Calculations on TiZrGe [P4/nmm, tetragonal] with PET-OMAD-S (machine-learned potential) yield a volume of 17.7 Å3/atom.